Formula, Space group, System, Theory, Remark, Result
hexagonal silicon carbide (SiC), P6_3mc, "S substituting for C at the Si-core basal-plane 30° Shockley partial, 4H polytype, Burgers vector 1/3⟨1-100⟩, line along ⟨11-20⟩, glide plane (0001), core structure: glide set, with its core atoms paired along the line, one defect per 12.3 Å of line", HSE06 on r2SCAN geometries, not checked against measurements, "thermodynamically stable defect charge state at the core, midgap Fermi level 2 e; equilibrium charge state q in the bulk for EF = E_VBM + Eg/2 2 e; charge transition level ε(+2/+1) at the dislocation core, relative to the bulk VBM 2.40 eV; charge transition level ε(+1/0) at the dislocation core, relative to the bulk VBM 2.78 eV; bulk defect level (+2/+1) above Ev 2.59 eV; bulk defect level (+1/0) above Ev 2.80 eV"
cubic silicon (Si), Fd-3m, "Si-site Ga impurity at the 90-degree Shockley partial dislocation, Burgers vector 1/6⟨112⟩, line along ⟨110⟩, glide plane (111), core structure: glide set, with the double-period reconstruction, one defect per 15.4 Å of line", HSE06 on r2SCAN geometries, not checked against measurements, "thermodynamically stable defect charge state at the core, midgap Fermi level -1 e; equilibrium charge state q in the bulk for EF = E_VBM + Eg/2 -1 e"